First-principles data

crystal & functional & energy difference ΔE with respect to the starting configuration [eV] \\
\hline
BN: monolayer hexagonal BN with 2 C and 1 Si added, and 1 B and 1 N removed, structure 1cf736 & r²SCAN & -2.92 \\